compound & system & method & remark & result \\
\hline
W on Ga's site near the interface of amorphous HfO2 on amorphous InGa3Zn2O8 & 0.9 Å into the amorphous InGa3Zn2O8 from interface 2, at a site bonded to 4 O & HISS & one site in one model; a metastable level in HSE06; the glass itself may hold the carrier & +1/0 CTL referenced to the VBM of amorphous InGa3Zn2O8 3.78 eV \\
oxygen interstitial near the heterointerface of an amorphous Al2O3 film on amorphous InGa3Zn2O8 & charge-dependent bonding (+1: 1 Al + 1 O, -2: 4 Al), 3.6 Å within a-Al2O3 from interface 1 & r2SCAN meta-GGA & one site in one model; the glass itself may hold the carrier; the same calculation in HSE06 missed its lab check & 0/-2 CTL referenced to the VBM of amorphous InGa3Zn2O8 1.27 eV \\